Calculated properties

## Ti₆VTc₃O₂₀ (I4₁md, No. 109)
r2SCAN+U results
E(lowest non-altermagnetic order) − E(lowest altermagnetic order): -2.7 meV per magnetic atom

## ZnFeO(PO4) (C2/c)
r2SCAN+U results
E(lowest non-altermagnetic order) − E(lowest altermagnetic order): -3.3 meV per magnetic atom

## WTcO4 (I41md)
r2SCAN results
E(lowest non-altermagnetic order) − E(lowest altermagnetic order): -78.3 meV per magnetic atom

## pyrochlore terbium ruthenate
r2SCAN results
E(lowest non-altermagnetic order) − E(lowest altermagnetic order): 0.0 meV per magnetic atom